Relaxed structures from a DFT study of these cases:
- the reaction Ga(acac)* + Cl* + Hacac(g) → Ga(acac)2* + HCl(g) at a top Ga atom (originally bonded to 3 N and 2 Cl) on GaN(0001), with three Cl for every four top Ga atoms
- a top Ga atom (originally bonded to 3 N and 2 Cl) carrying 1 acac (the surface has 1 Cl fewer) on GaN(0001), with three Cl for every four top Ga atoms
- a top Ga atom (originally bonded to 3 N and 2 Cl) carrying 2 acac (the surface has 2 Cl fewer) on GaN(0001), with three Cl for every four top Ga atoms

They can include metastable forms and reference structures, such as a clean host or a free molecule. Learned potentials proposed many of the starting structures, and made any amorphous part.

A slab (C10Cl7Ga48H23N48O4), relaxed in r2SCAN+rVV10 with the first 57 atoms held:
140
Lattice="11.0056 0 0 -5.5028 9.5311 0 0 0 32.5" pbc="T T F"
H 1.829 0.009 6
H -0.906 1.589 6
H 1.829 3.167 6
H 7.332 3.187 6
H 4.597 4.766 6
H 7.332 6.345 6
H 1.829 6.364 6
H -0.906 7.943 6
H 1.829 9.522 6
N 7.339 0.003 7.02
N 4.586 1.589 6.954
N 10.085 1.589 7.02
N 1.836 3.18 7.02
N 7.339 3.174 7.02
N -0.917 4.766 6.954
N 4.582 4.766 7.02
N -3.667 6.357 7.02
N 1.836 6.351 7.02
N -0.921 7.943 7.02
N 4.586 7.943 6.954
N -3.667 9.528 7.02
Ga 3.708 0.068 7.603
Ga 0.917 1.589 7.639
Ga 6.341 1.589 7.603
Ga 3.708 3.109 7.603
Ga -1.795 3.245 7.603
Ga 0.838 4.766 7.603
Ga 6.42 4.766 7.639
Ga -1.795 6.286 7.603
Ga 3.708 6.422 7.603
Ga 0.917 7.943 7.639
Ga 6.341 7.943 7.603
Ga 3.708 9.463 7.603
N 3.668 0 9.56
N 9.171 0 9.56
N 0.917 1.589 9.56
N 6.42 1.589 9.56
N -1.834 3.177 9.56
N 3.668 3.177 9.56
N 0.917 4.766 9.56
N 6.42 4.766 9.56
N -1.834 6.354 9.56
N 3.668 6.354 9.56
N -4.586 7.943 9.56
N 0.917 7.943 9.56
Ga 1.834 0 10.198
Ga 7.337 0 10.198
Ga -0.917 1.589 10.198
Ga 4.586 1.589 10.198
Ga 1.834 3.177 10.198
Ga 7.337 3.177 10.198
Ga -0.917 4.766 10.198
Ga 4.586 4.766 10.198
Ga -3.669 6.354 10.198
Ga 1.834 6.354 10.198
Ga -0.917 7.943 10.198
Ga 4.586 7.943 10.198
N 4.578 1.576 12.132
N 10.074 1.593 12.143
N 1.825 3.168 12.133
N 7.319 3.18 12.123
N -0.938 4.767 12.139
N 4.598 4.754 12.125
N -3.656 6.387 12.146
N 4.6 7.923 12.137
N 1.828 0.026 12.151
N 1.849 6.352 12.158
N -0.89 7.95 12.159
N 1.829 9.511 12.152
Ga 0.907 4.757 12.734
Ga 6.429 4.783 12.74
Ga 3.679 9.508 12.74
Ga 0.898 1.599 12.792
Ga 6.385 1.589 12.821
Ga 3.683 3.151 12.822
Ga 9.133 3.177 12.77
Ga 3.699 6.325 12.793
Ga -1.822 6.378 12.778
Ga 0.93 7.926 12.812
Ga -4.579 7.979 12.808
Ga 3.673 0.02 12.878
N 6.521 1.57 14.7
N 9.115 3.198 14.73
N 3.61 3.25 14.695
N 0.856 4.776 14.674
N 6.458 4.817 14.672
N 3.728 6.316 14.75
N -1.907 9.407 14.749
N 3.726 9.471 14.679
N 0.841 1.642 14.785
N -1.808 6.354 14.759
N -4.6 7.987 14.778
N 0.977 7.898 14.889
Ga 7.394 0.045 15.178
Ga 1.867 3.217 15.212
Ga 9.986 1.585 15.328
Ga 7.225 3.156 15.317
Ga 4.628 4.649 15.335
Ga -0.944 4.75 15.266
Ga 1.911 6.241 15.349
Ga -3.654 6.402 15.27
Ga 1.872 0.073 15.405
Ga 4.593 7.909 15.389
Ga -0.924 7.979 15.351
H 5.111 0.783 16.517
Cl 8.723 1.458 17.279
Cl 5.719 3.781 17.273
Cl 2.299 4.983 17.275
O -0.753 7.79 17.39
Cl -0.991 4.511 17.531
Cl -3.595 6.648 17.547
Cl 1.678 0.613 17.555
C 5.234 0.596 17.593
Cl 4.276 7.808 17.561
H 4.25 0.839 18.018
H 5.979 1.268 18.005
C 0.005 8.733 17.968
Ga -1.537 6.48 18.751
C 0.962 8.428 18.905
H 1.639 9.224 19.184
O 0.204 6.29 19.556
C 1.098 7.192 19.57
H 2.965 6.268 19.756
O -2.051 8.019 19.793
O -2.379 5.27 19.973
H 1.332 0.272 20.221
H 6.279 4.002 20.308
C 2.319 6.902 20.371
H 2.873 7.807 20.61
C -3.077 8.039 20.561
C 7.603 5.593 20.675
C -3.778 6.902 20.973
C -3.525 9.392 21.003
H 2.836 0.526 21.094
C 6.797 4.437 21.17
H 2.056 6.346 21.27
H 7.461 3.669 21.567
H 6.351 7.049 21.588
H 6.063 4.73 21.918
H -4.085 9.354 21.935
